Calculated properties

According to HSE06, the (001) surface plane of Sr$_2$IrN$_2$ [I4/mmm] (18.6-Å-thick slab) has a density of states N(E) averaged over approximately E$_F$ ± 0.2 eV of 0.593 states/eV per atom.

At the HSE06 level, a neutral Ge vacancy (V$_{\mathrm{Ge}}$) in YSc$_2$PtGa$_3$Ge$_2$ [Amm2] (supercell size: 36 atoms) shows a density of states N(E) averaged over approximately E$_F$ ± 0.4 eV of 0.309 states/eV per atom.

At the PBEsol level, K2SnBr4 [C2/m] shows a hole effective mass (harmonic mean over directions) of 0.924 m_0, a Hill shear modulus of 7.14 GPa, a Hill-averaged Young's modulus of 18.23 GPa, a Poisson's ratio from the Hill-averaged bulk and shear moduli of 0.276 and a longitudinal wave velocity of the polycrystalline aggregate of 2.541 km s⁻¹.

According to PET-OMAD-S (machine-learned potential), Sr$_2$CaLaTe$_4$ [P2/m] has a Hill shear modulus of 20.75 GPa, a Hill-averaged Young's modulus of 52.75 GPa, a highest Γ-point phonon frequency of the simulation cell of 170.8 cm-1, a Poisson's ratio from the Hill-averaged bulk and shear moduli of 0.271, a longitudinal wave velocity of the polycrystalline aggregate of 3.526 km s⁻¹ and a shear sound speed (polycrystalline) of 1.977 km s⁻¹.

According to PET-OMat-S (machine-learned potential), a Ga-for-Pt substitution (Ga$_{\mathrm{Pt}}$) (next to 5 Se and 1 Te) in ordered TiPtSe$_{3.5}$Te$_{0.5}$ [Pm] (1 out of 4) (remark: doubtful: it includes the strain energy of another functional's geometry) has a substitution energy E$_{sub}$ of 0.36 eV.

According to r2SCAN, the (0001) surface of hcp Ba [P63/mmc] (7.1 Å film) has an electron work function of 2.28 eV. In experiments on Ba (Im-3m), the work function is 2.5 eV (value at 0 K).

According to r2SCAN, a neutral In-on-Ga antisite (site 2 of 3) in In3Ga3PAs5 [Pm] (24-atom cell) has an avg. 1NN radial relaxation around the defect (+ outward, − inward) of 0.139 Å and a largest displacement of a host atom of 0.154 Å.

At the rVV10+SOC level, a sheet of CrSeBr [Pmmn] (2 layers) shows a largest on-site spin moment of 2.963 Bohr magnetons and a maximum absolute site-resolved orbital moment m$_{orb}$ of 0.007 Bohr magnetons.

At the rev-vdW-DF2 level, a neutral Si vacancy (V$_{\mathrm{Si}}$) (next to 4 Ge, 1 Mo, 1 Si and 4 W) in ordered W$_{0.75}$Mo$_{0.25}$Ge$_{0.5}$Si$_{1.5}$ [Pm] (supercell size: 24 atoms) shows a density of states N(E) averaged over approximately E$_F$ ± 0.4 eV of 0.375 states/eV per atom.

At the r2SCAN level, CsAgO [I4/mmm] shows a stiffness matrix element C44 of 5.62 GPa, a Poisson's ratio from the Hill-averaged bulk and shear moduli of 0.334, a longitudinal wave velocity of the polycrystalline aggregate of 2.662 km s⁻¹, a shear sound speed (polycrystalline) of 1.328 km s⁻¹ and an elastic Debye temperature θ$_D$ of 147.6 K.

At the r2SCAN level, BeCd2Hg2S5 [P1] shows a hole effective mass (harmonic mean over directions) of 0.372 m_0 and a mixing energy relative to BeCd$_4$S$_5$ and BeHg$_4$S$_5$ in the I-4 structure of 0.238 meV per atom.

According to OFR2, a Mg-for-Ag substitution (Mg$_{\mathrm{Ag}}$) (next to 5 Ag and 7 Al) in Ag$_4$Al$_5$ [C2/m] (1 out of 12) has a density of states N(E) averaged over approximately E$_F$ ± 0.4 eV of 0.332 states/eV per atom.